Computed values

r²SCAN+rVV10 gives (benzene)(1,3-cyclohexadiene)ruthenium adsorbed on a full inhibitor layer of acetic acid (bound by AcOH + OH* → C2H3O2* + H2O; 3.4 per nm²) on amorphous SiO2 with 4.1 OH per nm² (1.45 nm² cell) (remark: not checked against measurements; one patch of a glass that a learned potential made; the slab has a lower form) an adsorption energy for molecular (undissociated) adsorption, negative if favorable of -0.74 eV. scalar-relativistic MP2 gives an isolated Si⁰–Sn⁰ atom pair (energy: CM frame, scattering: classical, potential: repulsive part, state: lowest found) (remark: not checked against measurements; the basis may hold a barely bound electron too tightly) a transport cross section at 3000 eV of 0.584 Å². LAK ΔSCF on r²SCAN geometries gives a metal with a share of the trapped electrons at interstitial H (charge -1; with two electrons trapped on metals) in amorphous InGaZnO4 of low density (4.75 g/cm³) (remark: not checked against measurements; a learned potential made the glass; most sites may ionize in a larger cell; some sites include a lasting rearrangement of the glass; most sites are probably less stable than at charge +1) a 1σ spread of the Zn 2p core-level binding-energy shift over 7 sites where that atom is Zn of 0.23 eV. optB88-vdW//r²SCAN+rVV10 predicts that the reaction O-H* + HfCp(OMe)3 → O-Hf(OMe)3* + CpH (HfCp(OMe)3 = (cyclopentadienyl)trimethoxohafnium) on amorphous Al2O3 with 7.2×10¹⁴ OH/cm² (1.11 nm² supercell) (remark: not checked against measurements; one patch of a glass that a learned potential made; other bonds change too; the slab has a lower form) has an adsorbed-product state energy with respect to the isolated reactants of -2.87 eV, an E(separated products) − E(separated reactants) of -2.11 eV and an E_des of the gaseous product of 0.76 eV.